Computed values

| Formula | Case | Functional | Remark | log10 of the reverse rate coefficient in s⁻¹ per surface site at 300 °C, for unit coverages of the reacting species |
|---|---|---|---|---|
| reaction Ru(CH2CHCHCH2)(PhEt)* → Ru(CH2CHCHCH2)* + PhEt* on Ru(10-11) | PhEt: ethylbenzene | harmonic transition-state theory on r2SCAN+rVV10//rev-vdW-DF2 | the same calculation in rev-vdW-DF2 missed its lab check on barriers | 8.5 |